Computed values

Sr2Zn4Ga3Ge in No. 115 / r2SCAN / color coordinate L*: 77 / CIE a*: -5 / CIELAB b* (+ yellow, − blue): 0.00 / CIELAB chroma C*: 5